Relaxed structures from a DFT study of an ordered monolayer of the phosphonic acid C11H26NO3P (R-PO(OH)2 → RPO3H* + ½ H2, R = 11-aminoundecyl) on bare W(110)

They can include metastable forms, forms that only their symmetry keeps from distorting, and reference structures, such as a clean host or a free molecule. Many lattices were held, and may come from another functional. Learned potentials proposed many of the starting structures, and made any amorphous part.

A slab (11 C, 25 H, 1 N, 3 O, 1 P and 12 W atoms), relaxed in rev-vdW-DF2 with the first 6 atoms held:
53
Lattice="0.9126 5.1624 0 -3.6504 2.5812 0 0 0 42" pbc="T T F"
W -1.825 1.291 1
W -2.738 3.872 1
W 0 3.872 1
W 0 0 3.235
W -0.913 2.581 3.235
W -1.825 5.162 3.235
W -2.737 3.873 5.475
W -0.001 3.869 5.485
W -0.915 6.45 5.492
W -3.648 2.588 7.676
W -0.917 2.578 7.665
W -1.817 5.165 7.726
O -3.525 2.624 9.888
O -1.784 5.339 9.908
O -1.048 2.248 10.041
H -0.341 1.511 10.115
P -1.591 6.77 10.401
H -0.16 4.034 12.246
C -1.645 6.8 12.203
H -2.439 2.7 12.485
H -2.952 5.128 12.643
H -0.756 6.27 12.591
C -2.935 6.223 12.799
C 0.595 3.971 14.289
H -1.559 3.799 14.418
H 0.623 5.072 14.417
H -2.163 6.169 14.823
H -0.692 2.321 14.852
C -0.666 3.424 14.955
C -0.771 3.802 16.433
H -0.755 4.906 16.528
H -2.923 3.601 16.572
H -2.03 2.15 17.043
H 0.128 3.442 16.97
C -2.023 3.256 17.119
C -2.137 3.664 18.588
H -0.633 0.835 18.728
H -2.147 4.77 18.661
H -1.23 3.336 19.132
H -2.444 7.156 19.218
C -3.376 3.1 19.281
C 0.145 0.938 20.746
H 0.09 2.044 20.804
H -1.081 5.784 20.882
H -2.59 3.235 21.298
H -0.116 4.388 21.376
C -0.164 5.493 21.433
C -0.31 5.9 22.895
H -1.284 1.846 22.962
H -2.332 5.511 23.062
H -0.314 0.439 23.449
N -1.458 5.208 23.504
H -1.541 5.45 24.494

A slab (11 C, 25 H, 1 N, 3 O, 1 P and 12 W atoms), relaxed in rev-vdW-DF2 with the first 6 atoms held:
53
Lattice="0.9126 5.1624 0 -3.6504 2.5812 0 0 0 42" pbc="T T F"
W -1.825 1.291 1
W -2.738 3.872 1
W 0 3.872 1
W 0 0 3.235
W -0.913 2.581 3.235
W -1.825 5.162 3.235
W -2.738 3.874 5.459
W 0.002 3.875 5.495
W -0.916 6.448 5.496
W -0.914 2.583 7.586
W -3.645 2.606 7.734
W -1.835 5.141 7.761
O -3.525 2.548 9.887
O -2.032 5.205 9.877
H -0.717 1.089 10.586
P -1.978 6.526 10.657
O -1.392 1.712 11.042
H -0.304 3.731 11.865
C -2.903 6.4 12.189
H -2.507 4.297 12.53
H -2.799 7.369 12.71
C -2.54 5.235 13.115
H -1.527 5.382 13.534
H -0.91 2.35 13.792
C 0.086 2.522 14.244
H -3.164 3.025 14.72
H 0.013 3.487 14.783
C -3.263 3.993 15.25
H -2.278 4.175 15.724
H -0.757 6.27 15.845
C -0.689 1.291 16.329
H -0.792 2.263 16.849
H 0.599 4.382 16.844
C 0.491 5.356 17.36
H -3.098 2.961 17.854
H -1.581 5.071 17.923
C -0.606 5.249 18.42
H -0.263 3.175 18.933
H -0.709 6.222 18.937
C -0.357 4.149 19.452
H 0.621 4.319 19.943
H -2.432 3.916 20.019
C -1.451 4.053 20.516
H -1.156 1.948 20.972
H -1.516 5.009 21.071
C -1.225 2.913 21.509
H -0.25 3.055 22.015
H -3.306 2.686 22.064
C -2.326 2.812 22.558
H -2.371 3.773 23.115
N -2.113 1.639 23.426
H -1.213 1.722 23.908
H -1.92 6.761 24.153

A slab (11 C, 25 H, 1 N, 3 O, 1 P and 12 W atoms), relaxed in rev-vdW-DF2 with the first 6 atoms held:
53
Lattice="0.9126 5.1624 0 -3.6504 2.5812 0 0 0 42" pbc="T T F"
W -1.825 1.291 1
W -2.738 3.872 1
W 0 3.872 1
W 0 0 3.235
W -0.913 2.581 3.235
W -1.825 5.162 3.235
W -2.737 3.874 5.474
W -0.001 3.871 5.483
W -0.914 6.452 5.489
W -3.646 2.59 7.673
W -0.916 2.579 7.664
W -1.818 5.167 7.726
O -3.518 2.634 9.904
O -1.784 5.346 9.903
O -1.039 2.25 10.013
H -0.33 1.511 10.097
P -1.58 6.776 10.396
C -1.558 6.761 12.201
H -1.266 3.393 12.335
H -0.801 6.009 12.492
H -2.535 6.369 12.542
H -2.978 3.667 12.644
C -2.151 2.958 12.836
C -1.891 2.846 14.34
H -1.09 2.099 14.51
H -0.608 4.581 14.454
H -2.788 2.44 14.848
H -2.296 4.913 14.859
C -1.486 4.168 14.99
C -1.146 4.034 16.475
H -0.781 0.617 16.564
H -0.335 3.289 16.596
H -2.017 3.617 17.018
H -1.543 6.09 17.031
C -0.723 5.351 17.126
C -0.334 5.207 18.597
H -0.002 1.814 18.672
H 0.495 4.478 18.686
C -0.834 1.364 19.25
H -1.671 2.086 19.178
H -1.18 4.766 19.161
C -0.412 1.221 20.712
H -3.215 3.09 20.777
H -2.836 5.586 20.771
H -0.855 3.266 21.288
H -0.317 5.919 21.296
C -0.014 2.55 21.352
C 0.412 2.426 22.811
H -2.372 4.315 22.883
H -2.181 6.772 22.878
H -0.408 1.97 23.395
N -2.965 6.338 23.376
H -2.667 6.257 24.351

A slab (22 C, 50 H, 2 N, 6 O, 2 P and 28 W atoms), relaxed in rev-vdW-DF2 with the first 14 atoms held:
110
Lattice="4.563 10.3248 0 -3.6504 2.5812 0 0 0 42" pbc="T T F"
W -1.825 1.291 1
W -2.738 3.872 1
W 0 3.872 1
W -0.913 6.453 1
W 1.825 6.453 1
W 0.913 9.034 1
W 3.65 9.034 1
W 0 0 3.235
W -0.913 2.581 3.235
W -1.825 5.162 3.235
W 0.913 5.162 3.235
W 0 7.744 3.235
W 2.738 7.744 3.235
W 1.825 10.325 3.235
W -1.823 1.294 5.492
W -2.735 3.872 5.455
W 0 3.871 5.486
W -0.912 6.454 5.501
W 1.825 6.455 5.496
W 0.911 9.034 5.475
W 3.652 9.037 5.501
W -0.909 2.583 7.606
W -1.838 5.143 7.686
W 0.905 5.151 7.693
W 0.001 7.734 7.733
W 2.74 7.752 7.666
W 1.805 10.32 7.677
W -3.629 2.603 7.752
O 0.929 5.021 9.919
O -0.147 7.649 9.909
O 1.809 10.216 9.863
O 4.392 10.255 9.891
H -0.59 5.004 10.144
O -1.533 5.406 10.083
O 3.007 8.04 10.157
H 0.302 10.222 10.175
P -1.417 6.991 10.438
P 3.107 9.633 10.429
H -2.037 1.682 11.854
H -0.323 1.434 12.173
C -1.414 7.041 12.242
C 3.079 9.931 12.203
H 1.769 6.578 12.312
C -1.332 1.111 12.488
H -0.173 8.786 12.519
H 1.262 4.049 12.569
H -0.637 6.34 12.601
H 2.118 9.546 12.591
H 3.882 9.348 12.689
C 2.463 5.868 12.802
H -2.13 3.516 13.642
C -1.566 1.447 13.961
H -0.417 3.283 14.009
C -1.434 2.937 14.281
C 2.294 5.94 14.321
H 1.862 8.053 14.31
H 1.985 11.43 14.258
H -0.861 0.872 14.592
H 1.274 5.604 14.594
H -0.09 10.248 14.609
H -0.66 7.813 14.812
C 2.526 7.353 14.854
H -2.241 5.331 15.502
C -1.702 3.245 15.755
H -0.535 5.063 15.89
H -2.723 2.9 16.017
C -1.562 4.72 16.129
H 2.032 9.664 16.164
H -1.014 2.645 16.382
C 2.292 7.525 16.353
H 1.243 7.259 16.593
H 3.655 9.171 16.665
C 2.578 8.954 16.817
H 2.924 6.814 16.919
H 1.396 4.522 17.394
C -1.849 4.984 17.608
H 0.761 2.098 17.839
H -0.585 6.72 17.835
C -1.638 6.437 18.03
H 2.227 11.383 18.002
H -1.2 4.332 18.224
C 2.208 9.235 18.273
H 1.115 9.114 18.403
C 2.624 10.636 18.718
H 3.729 10.718 18.659
H 2.673 8.482 18.937
H 1.529 6.273 19.308
C 1.689 4.112 19.503
H 0.613 3.923 19.68
H -2.136 2.823 19.849
H -0.521 8.274 19.812
C 2.041 5.531 19.948
H -1.423 5.959 20.134
C 2.172 11.01 20.131
H 1.065 11.035 20.165
H -0.723 1.999 20.536
C -1.831 2.039 20.568
H 2.484 10.219 20.84
C 1.69 5.813 21.404
H 0.595 5.757 21.537
H 3.141 7.233 21.722
N 2.12 7.169 21.785
C -2.261 2.469 21.965
H -3.362 2.571 22.001
H 2.135 5.015 22.039
H -0.651 3.71 22.264
N -1.673 3.777 22.298
H -1.991 1.668 22.689
H 1.878 7.361 22.76
H -1.914 4.048 23.255

A slab (22 C, 50 H, 2 N, 6 O, 2 P and 28 W atoms), relaxed in rev-vdW-DF2 with the first 14 atoms held:
110
Lattice="4.563 10.3248 0 -3.6504 2.5812 0 0 0 42" pbc="T T F"
W -1.825 1.291 1
W -2.738 3.872 1
W 0 3.872 1
W -0.913 6.453 1
W 1.825 6.453 1
W 0.913 9.034 1
W 3.65 9.034 1
W 0 0 3.235
W -0.913 2.581 3.235
W -1.825 5.162 3.235
W 0.913 5.162 3.235
W 0 7.744 3.235
W 2.738 7.744 3.235
W 1.825 10.325 3.235
W -2.736 3.869 5.467
W 0.001 3.87 5.483
W -0.91 6.457 5.502
W 1.825 6.457 5.499
W 0.909 9.038 5.459
W 3.649 9.03 5.499
W 2.735 11.612 5.503
W -0.911 2.579 7.643
W 2.739 7.741 7.609
W -3.625 2.598 7.694
W -1.829 5.162 7.668
W 0.902 5.15 7.692
W 0.006 7.76 7.756
W 1.809 10.31 7.758
O 0.017 0.117 9.872
O 0.749 5.092 9.906
O -0.06 7.536 9.93
O 2.005 10.366 9.912
O -1.722 5.48 10.034
H 1.23 3.65 10.105
O -1.215 2.245 10.346
H -2.173 2.615 10.265
P -0.266 6.114 10.428
P 3.279 10.967 10.495
H 0.29 11.094 11.869
C -0.252 6.072 12.233
H 2.223 8.728 12.193
H 0.1 3.933 12.279
C 3.35 10.576 12.252
H -1.587 4.384 12.473
H 0.752 6.413 12.546
C 3.227 9.065 12.51
H -0.248 0.64 12.629
H -0.976 6.823 12.6
C -0.561 4.67 12.773
H 2.555 11.135 12.776
H 0.421 9.25 13.68
H 2.351 6.876 14.027
C 3.468 8.729 13.983
H 0.075 2.433 14.171
C -0.41 4.53 14.287
C -0.291 9.82 14.308
H 0.822 11.672 14.283
H -1.643 2.758 14.424
H 0.602 4.86 14.592
H 2.752 9.293 14.614
C -0.628 3.083 14.73
H -1.122 5.2 14.808
H 0.576 7.455 15.537
H -1.153 7.661 15.837
C -0.042 9.516 15.786
H 0.114 0.758 16.001
C -0.153 8.033 16.137
H 0.964 9.884 16.072
C -0.448 2.833 16.225
H 2.951 11.335 16.28
H 2.893 7.512 16.404
H 0.556 3.183 16.539
C -0.606 1.358 16.592
H -1.172 3.442 16.799
H 0.688 5.687 17.385
C 0.063 7.744 17.623
H -1.045 5.886 17.661
H 1.123 11.915 17.808
H 1.061 8.117 17.929
C -0.051 6.263 17.976
C -0.406 1.064 18.077
H 3.044 9.533 18.102
H -0.668 8.324 18.219
H 0.585 1.438 18.4
C 4.041 9.903 18.413
H -1.147 1.636 18.668
H 0.817 3.922 19.199
H -0.926 4.097 19.483
C 0.149 5.97 19.462
H 1.253 10.12 19.6
C 0.067 4.481 19.789
H 1.127 6.374 19.789
H 3.164 7.729 19.905
C 0.606 12.171 19.893
H -0.613 6.517 20.049
H -2.97 2.239 20.21
C 0.514 10.679 20.203
H 3.507 10.136 20.497
H -0.59 2.305 21.157
C 0.268 4.172 21.266
N 0.289 2.716 21.487
H 1.242 4.577 21.6
H -0.147 8.501 21.564
C 0.73 10.357 21.676
H -0.52 4.696 21.845
N 0.741 8.899 21.886
H 1.712 10.751 22.001
H 3.604 8.303 22.268
H 0.348 2.503 22.486
H 0.81 8.68 22.883

A slab (22 C, 50 H, 2 N, 6 O, 2 P and 28 W atoms), relaxed in rev-vdW-DF2 with the first 14 atoms held:
110
Lattice="-9.1259 2.5812 0 -0.9126 -5.1624 0 0 0 42" pbc="T T F"
W -2.738 -3.872 1
W -9.126 -1.291 1
W -6.388 -1.291 1
W -3.65 -1.291 1
W -0.913 -1.291 1
W -7.301 1.291 1
W -4.563 1.291 1
W -7.301 -2.581 3.235
W -4.563 -2.581 3.235
W -1.825 -2.581 3.235
W -8.213 0 3.235
W -5.476 0 3.235
W -2.738 0 3.235
W 0 0 3.235
W -5.491 -3.862 5.477
W -2.73 -3.877 5.484
W -9.125 -1.294 5.509
W -6.392 -1.288 5.484
W -3.651 -1.287 5.476
W -0.903 -1.301 5.473
W -7.307 1.29 5.505
W -2.724 -0.008 7.584
W -7.295 -2.574 7.709
W -4.563 -2.579 7.653
W -1.848 -2.563 7.706
W -8.226 -0.009 7.692
W -5.454 0.014 7.71
W -0.002 -0.007 7.745
O -0.925 -5.024 9.905
O -5.197 0.184 9.861
O -4.603 -2.787 9.971
O -7.078 -2.586 9.988
O -1.896 -2.623 9.952
O -8.467 -0.37 10.129
H -3.651 -2.999 10.216
H -7.767 -1.109 10.192
P -5.977 -3.562 10.412
P -0.813 -3.596 10.439
H -4.052 -0.539 11.88
C -0.919 -3.672 12.24
C -5.006 1.388 12.205
H -8.17 2.142 12.2
H -1.97 -3.941 12.454
H -6.05 1.141 12.466
H -0.756 -2.658 12.648
H -5.682 -2.815 12.697
C -4.081 0.242 12.661
H -3.045 0.613 12.77
C -9.11 -2.133 12.861
H -8.078 -1.736 12.893
H -3.572 -2.289 13.655
H -5.587 -0.749 13.843
C -4.549 -0.383 13.979
H -7.714 0.658 14.083
H -0.568 -0.335 14.197
C -9.556 -2.566 14.257
C -3.673 -1.539 14.464
H -2.647 -1.173 14.663
H -4.607 0.39 14.768
C -7.784 1.474 14.831
H -9.563 -1.7 14.947
H -6.747 1.836 14.983
H -3.242 -4.12 15.442
H -5.251 -2.582 15.513
C -4.227 -2.212 15.722
H -7.354 -1.025 15.881
H -9.356 0.533 15.971
C -8.321 0.893 16.136
C -3.37 -3.365 16.242
H -2.351 -2.994 16.47
H -4.344 -1.455 16.52
C -7.468 -0.255 16.67
H -6.443 0.114 16.877
H -8.397 1.689 16.901
H -2.033 -0.771 17.225
H -4.056 0.748 17.256
C -3.953 -4.035 17.487
H -7.038 -2.804 17.666
H -9.055 -1.283 17.715
C -8.037 -0.902 17.93
C -2.185 -0.02 18.024
H -2.085 -4.8 18.267
H -4.092 -3.278 18.281
C -7.168 -2.041 18.458
H -6.151 -1.652 18.665
H -8.161 -0.138 18.72
H -1.735 -2.581 19.008
H -3.779 -1.101 19.004
C -2.778 -0.7 19.259
H -5.779 0.574 19.457
H -7.813 2.046 19.504
C -7.72 -2.703 19.719
C -1.899 -1.826 19.801
H -0.897 -1.434 20.058
H -2.95 0.048 20.054
C -5.896 1.349 20.24
H -5.793 -3.412 20.422
H -7.869 -1.94 20.506
H -1.454 -4.293 20.843
H -3.49 -2.909 20.794
C -2.477 -2.511 21.036
H -5.405 -1.101 21.301
H -7.427 0.311 21.363
N -1.551 -3.539 21.53
C -6.396 0.696 21.523
H -2.622 -1.765 21.836
N -5.442 -0.329 21.974
H -6.467 1.46 22.317
H -1.907 -3.969 22.386
H -5.74 -0.736 22.864

A slab (22 C, 50 H, 2 N, 6 O, 2 P and 28 W atoms), relaxed in rev-vdW-DF2 with the first 14 atoms held:
110
Lattice="4.563 10.3248 0 -3.6504 2.5812 0 0 0 42" pbc="T T F"
W -1.825 1.291 1
W -2.738 3.872 1
W 0 3.872 1
W -0.913 6.453 1
W 1.825 6.453 1
W 0.913 9.034 1
W 3.65 9.034 1
W 0 0 3.235
W -0.913 2.581 3.235
W -1.825 5.162 3.235
W 0.913 5.162 3.235
W 0 7.744 3.235
W 2.738 7.744 3.235
W 1.825 10.325 3.235
W -2.739 3.866 5.456
W 0.002 3.87 5.476
W -0.908 6.458 5.501
W 1.826 6.456 5.498
W 0.912 9.041 5.464
W 3.652 9.035 5.509
W 2.731 11.609 5.504
W -0.916 2.585 7.6
W 2.736 7.736 7.608
W -3.621 2.612 7.733
W 0.915 5.145 7.713
W -1.84 5.161 7.663
W 0.002 7.749 7.753
W 1.799 10.301 7.768
O -0.06 0.124 9.92
O 0.849 5.138 9.852
O -0.141 7.513 9.918
O 1.95 10.184 9.926
O -1.666 5.343 9.997
H -1.564 4.358 10.078
P -0.217 6.075 10.401
H -2.439 2.314 10.519
P 3.172 10.745 10.649
O -1.512 1.99 10.861
H 0.328 10.644 11.799
H 0.139 3.835 12.086
H 2.256 8.205 12.138
C -0.23 5.969 12.202
C 3.321 10.082 12.317
H -1.544 4.257 12.388
H 0.762 6.316 12.543
C 3.251 8.559 12.467
H -0.981 6.68 12.588
C -0.506 4.528 12.657
H 4.286 10.466 12.703
H 2.537 10.565 12.927
H 0.521 8.727 13.628
H 0.169 2.19 13.9
C 3.505 8.187 13.931
H 2.446 6.3 13.975
H -1.546 2.502 14.181
C -0.312 4.279 14.151
H 0.849 11.158 14.235
C -0.208 9.278 14.253
C -0.529 2.806 14.501
H 0.711 4.58 14.452
H 2.779 8.724 14.573
H -1.004 4.912 14.738
H 0.677 6.935 15.511
H -3.46 2.987 15.687
C 0.051 8.995 15.734
H -1.052 7.14 15.808
C -0.342 2.483 15.981
H 1.054 9.375 16.012
H 3.034 10.997 16.003
C -0.053 7.518 16.104
C -0.513 0.999 16.304
H 0.668 2.81 16.301
H 2.984 6.996 16.346
H -1.056 3.077 16.585
H 0.75 5.173 17.364
H 1.185 11.511 17.497
H -0.981 5.409 17.615
C 0.161 7.242 17.592
C -0.29 0.676 17.78
H 3.116 9.174 17.83
C 0.016 5.764 17.946
H 1.164 7.599 17.898
H -2.928 3.6 18.074
C 4.13 9.518 18.117
H -0.56 7.838 18.184
H -0.997 1.261 18.399
H 0.715 3.38 19.143
H 1.269 9.711 19.312
H -1.008 3.647 19.428
C 0.185 5.458 19.433
C 0.721 11.792 19.595
C 0 3.975 19.746
H 3.198 7.396 19.671
H 1.182 5.802 19.772
C 0.573 10.309 19.929
H 1.737 12.127 19.883
H -0.546 6.053 20.015
H 3.665 9.801 20.209
H 0.489 1.606 20.893
C 0.18 3.624 21.218
N -0.129 2.207 21.447
H -0.191 8.218 21.423
C 0.831 10.002 21.399
H 1.206 3.917 21.536
N 0.754 8.551 21.642
H 1.847 10.34 21.672
H -0.52 4.226 21.828
H 0.116 10.59 22.013
H 0.015 1.95 22.427
H 0.906 8.347 22.634

A slab (22 C, 50 H, 2 N, 6 O, 2 P and 28 W atoms), relaxed in rev-vdW-DF2 with the first 14 atoms held:
110
Lattice="4.563 10.3248 0 -3.6504 2.5812 0 0 0 42" pbc="T T F"
W -1.825 1.291 1
W -2.738 3.872 1
W 0 3.872 1
W -0.913 6.453 1
W 1.825 6.453 1
W 0.913 9.034 1
W 3.65 9.034 1
W 0 0 3.235
W -0.913 2.581 3.235
W -1.825 5.162 3.235
W 0.913 5.162 3.235
W 0 7.744 3.235
W 2.738 7.744 3.235
W 1.825 10.325 3.235
W -1.822 1.293 5.502
W -2.736 3.873 5.493
W 0.007 3.872 5.461
W 1.82 6.449 5.506
W -0.91 6.457 5.507
W 0.906 9.034 5.462
W 3.648 9.034 5.479
W -1.829 5.161 7.604
W 2.75 7.749 7.601
W -0.899 2.586 7.748
W 1.822 10.31 7.67
W 4.549 10.312 7.694
W 0.893 5.128 7.75
W 0.018 7.789 7.763
O -1.072 2.479 9.899
O 0.76 5.223 9.927
O 0.25 7.753 9.864
O 0.92 12.753 9.891
O 2.116 10.575 10.149
H 3.066 10.187 10.178
P -2.341 1.841 10.454
H 1.691 4.167 10.676
P 0.21 6.456 10.681
O -1.267 6.196 11.186
H 2.278 6.681 11.723
H -2.782 4.163 11.995
C 1.251 6.654 12.133
C -2.356 2.048 12.244
H -1.094 3.796 12.282
H 0.948 8.789 12.315
C -2.114 3.521 12.599
H 1.224 12.017 12.607
H -1.586 1.391 12.688
H 1.178 5.732 12.741
C 0.979 7.903 12.977
H -0.013 7.825 13.457
H 3.038 8.222 13.529
H 0.937 3.353 13.755
C 2.062 8.098 14.039
C -2.306 3.838 14.081
H -1.021 5.579 14.098
H 0.314 0.99 14.389
C -2.055 5.313 14.394
H 1.684 10.205 14.361
H 2.156 7.176 14.645
H -1.631 3.206 14.693
C 1.822 9.288 14.966
H 3.912 9.623 15.41
H 0.938 5.184 15.52
H 0.872 9.144 15.518
C -2.278 5.674 15.86
H -1.009 7.428 15.867
C 2.96 9.505 15.963
H 0.338 2.824 16.153
C 1.607 4.572 16.159
H 2.627 11.624 16.264
H -1.613 5.059 16.5
H 3.086 8.596 16.579
C 2.753 10.709 16.879
H 0.281 0.731 17.318
H 0.986 7.039 17.269
H 1.803 10.591 17.435
C 1.379 4.94 17.624
H 2.673 6.669 17.658
C -0.668 0.594 17.871
H 0.341 4.677 17.909
C 1.628 6.416 17.924
H -1.046 2.699 18.202
H -1.615 6.901 18.265
H 4.033 10 18.474
C -0.893 1.782 18.805
H 0.992 8.897 19.001
H -2.462 4.777 19.209
H -1.837 1.634 19.363
C 1.376 6.796 19.383
H 2.677 8.517 19.422
H 0.332 6.536 19.65
C 1.625 8.276 19.664
C 0.259 2.011 19.783
H 2.025 6.178 20.035
H -0.263 4.075 20.172
H 0.444 1.083 20.359
C 0.011 3.17 20.748
H -1.562 6.277 20.976
C 1.357 8.679 21.11
H 2.516 10.376 21.069
N 1.542 10.13 21.276
H -0.858 2.948 21.395
H 0.312 8.439 21.378
C 1.212 3.49 21.632
H 2.008 8.072 21.776
H 0.842 5.479 22.053
H -2.167 5.19 22.236
H 1.379 10.408 22.248
N 0.904 4.589 22.556
H 1.636 4.689 23.262

A slab (11 C, 25 H, 1 N, 3 O, 1 P and 16 W atoms), relaxed in rev-vdW-DF2 with the first 8 atoms held:
57
Lattice="3.6504 5.1624 0 -3.6504 2.5812 0 0 0 42" pbc="T T F"
W -1.825 1.291 1
W 0.913 1.291 1
W 0 3.872 1
W 2.738 3.872 1
W 0 0 3.235
W -0.913 2.581 3.235
W 1.825 2.581 3.235
W 0.913 5.162 3.235
W -1.825 1.295 5.465
W -2.738 3.868 5.468
W 0.007 3.881 5.514
W 2.731 3.865 5.513
W -3.639 2.591 7.609
W -0.924 2.567 7.623
W -1.849 5.119 7.741
W 0.937 5.206 7.775
O 1.745 2.619 9.914
O 1.028 5.081 9.884
H -1.199 3.964 10.526
P 0.961 3.742 10.628
O -0.534 3.246 10.826
H 0.085 6.63 11.637
H 2.987 5.629 11.879
C 1.649 3.966 12.272
C 3.045 4.606 12.296
H 1.665 2.97 12.751
H 0.926 4.575 12.844
H -1.605 2.103 13.234
H -2.327 3.69 13.47
C -0.067 7.22 13.728
C -2.321 2.658 13.869
H -0.056 6.189 14.135
H 2.878 5.2 14.372
H 0.283 2.705 14.889
H -0.438 4.305 15.105
C -1.838 2.672 15.319
C -0.445 3.27 15.503
H -1.842 1.637 15.714
H -2.563 3.231 15.942
H 2.141 3.322 16.511
H 1.419 4.92 16.719
C 0.024 3.289 16.957
C 1.418 3.89 17.129
H 0.026 2.256 17.355
H -0.704 3.852 17.573
H 0.36 6.595 18.067
H -0.397 0.434 18.266
C 1.909 3.925 18.577
C -0.363 7.157 18.692
H 1.931 2.899 18.991
H 1.181 4.487 19.195
H -1.505 2.305 19.532
N -2.186 2.795 20.121
C 0.176 7.246 20.114
H 0.227 6.223 20.548
H 3.119 5.239 20.74
H -1.786 2.824 21.062

A slab (11 C, 25 H, 1 N, 3 O, 1 P and 16 W atoms), relaxed in rev-vdW-DF2 with the first 8 atoms held:
57
Lattice="-5.4756 0 0 -0.9126 -5.1624 0 0 0 42" pbc="T T F"
W -5.476 -3.872 1
W -2.738 -3.872 1
W -3.65 -1.291 1
W -0.913 -1.291 1
W -4.563 -2.581 3.235
W -1.825 -2.581 3.235
W -2.738 0 3.235
W 0 0 3.235
W -5.47 -3.876 5.488
W -2.748 -3.861 5.481
W -3.643 -1.297 5.491
W -0.913 -1.291 5.494
W -0.916 -5.157 7.598
W -3.661 -5.156 7.734
W -4.556 -2.56 7.744
W -1.802 -2.606 7.667
O -2.844 -0.165 9.874
O -1.879 -2.559 10.049
O -4.407 -2.29 10.001
H -0.955 -2.235 10.232
P -3.132 -1.558 10.432
H -2.318 -5.158 11.861
C -3.044 -1.369 12.226
H -3.886 -0.704 12.492
C -1.705 -0.725 12.637
H -3.216 -2.342 12.718
H -0.915 -1.499 12.666
H -1.04 -3.844 13.446
H -3.482 -4.398 13.936
C -2.674 -5.154 13.978
C -1.351 -4.464 14.313
H -5.122 -0.065 14.439
H -2.037 -0.689 14.792
H -5.214 -2.329 14.999
H -2.192 -2.817 15.434
C -1.407 -3.587 15.563
C -5.548 -2.913 15.881
H -4.775 -3.691 16.034
H -1.723 -4.196 16.431
H -3.875 -0.808 16.557
H -0.864 -1.199 16.934
C -5.595 -2 17.105
C -4.239 -1.377 17.436
H -3.494 -2.176 17.612
H -0.495 -2.569 17.978
H -3.471 -4.415 18.059
H -5.923 -4.813 18.491
C -4.264 -0.451 18.652
C -3.81 -4.991 18.94
H -2.16 -0.639 19.096
H -4.606 -1.025 19.537
H -4.58 -3.283 20.015
C -3.813 -4.067 20.152
N -2.51 -3.396 20.297
H -1.769 -4.092 20.418
H -4.111 -4.652 21.051
H -2.498 -2.807 21.135

A slab (11 C, 25 H, 1 N, 3 O, 1 P and 16 W atoms), relaxed in rev-vdW-DF2 with the first 8 atoms held:
57
Lattice="5.4756 0 0 -1.8252 5.1624 0 0 0 42" pbc="T T F"
W 0.913 1.291 1
W 3.65 1.291 1
W 0 3.872 1
W 2.738 3.872 1
W 0 0 3.235
W 2.738 0 3.235
W -0.913 2.581 3.235
W 1.825 2.581 3.235
W 0.914 1.29 5.499
W 3.658 1.285 5.485
W -0.011 3.877 5.466
W 2.735 3.871 5.502
W 1.805 2.593 7.597
W 2.74 0.007 7.734
W 4.552 2.57 7.728
W -1.796 5.154 7.68
O 2.844 0.193 9.876
O 4.363 2.368 9.961
O 5.416 0.075 10.093
H 3.594 4.257 10.269
P 4.058 0.938 10.426
H 1.981 2.084 11.716
C 3.802 0.978 12.21
C 2.718 2.029 12.542
H 1.634 5.132 12.498
H 3.196 3.025 12.601
H 4.747 1.183 12.738
H 0.323 3.051 13.348
H 1.43 0.767 13.722
C 1.968 1.728 13.839
C 0.976 2.829 14.217
H 1.531 3.765 14.423
H 2.686 1.575 14.667
H 3.953 3.817 14.94
H -0.447 1.547 15.228
C 0.11 2.483 15.428
C -0.87 3.593 15.808
H -0.308 4.526 16.006
H 0.764 2.26 16.294
H 2.143 4.644 16.545
H 3.155 2.339 16.816
C 3.736 3.26 17.022
C 2.785 4.392 17.412
H 5.193 0.141 17.643
H 4.391 3.012 17.88
H 2.1 0.247 18.088
H 1.325 3.137 18.413
C 1.896 4.064 18.613
C 2.754 0.036 18.954
H 3.336 0.958 19.144
H 2.541 3.855 19.489
H -0.502 3.957 19.995
C 0.049 4.901 20.163
N 0.882 0.808 20.358
H 1.354 1.708 20.482
H 0.702 4.734 21.049
H 0.331 0.644 21.204

A slab (11 C, 25 H, 1 N, 3 O, 1 P and 16 W atoms), relaxed in rev-vdW-DF2 with the first 8 atoms held:
57
Lattice="-5.4756 0 0 -0.9126 -5.1624 0 0 0 42" pbc="T T F"
W -5.476 -3.872 1
W -2.738 -3.872 1
W -3.65 -1.291 1
W -0.913 -1.291 1
W -4.563 -2.581 3.235
W -1.825 -2.581 3.235
W -2.738 0 3.235
W 0 0 3.235
W -5.491 -3.858 5.493
W -2.758 -3.861 5.488
W -3.63 -1.304 5.486
W -0.895 -1.305 5.497
W -6.381 -5.161 7.592
W -2.735 0 7.603
W -4.529 -2.584 7.795
W -1.854 -2.578 7.787
O -1.703 -2.836 9.873
O -4.672 -2.354 9.873
H -1.191 -0.174 10.18
P -0.522 -2.207 10.639
O -0.847 -0.673 10.976
H -4.976 -4.807 11.481
H -3.792 -3.71 12.195
C -4.815 -4.109 12.321
C -5.83 -2.957 12.26
H -1.362 -3.319 12.529
H -5.569 -2.162 12.981
H -3.2 -1.569 12.982
C -4.952 -4.852 13.649
H -5.082 -0.057 13.739
C -3.078 -0.862 13.826
H -2.033 -0.499 13.759
H -4.818 -4.141 14.487
H -2.435 -3.483 14.571
H -4.337 -1.949 15.211
C -3.291 -1.584 15.157
C -2.338 -2.752 15.396
H -1.292 -2.387 15.354
H -3.191 -0.857 15.985
H -0.754 -0.178 16.129
C -2.568 -3.466 16.728
H -3.606 -3.854 16.757
H -6.03 -4.223 16.919
C -1.59 -4.616 16.962
H -2.497 -2.743 17.561
H -5.423 -2.033 17.669
H -1.908 -0.6 18.328
C -0.882 -0.184 18.289
C -5.344 -1.306 18.501
H -4.315 -0.902 18.452
H -1.732 -4.621 19.123
H -4.571 -3.785 19.247
C -5.514 -2.043 19.825
H -1.075 -2.438 19.888
N -4.472 -3.071 19.976
H -5.399 -1.325 20.657
H -4.568 -3.557 20.87
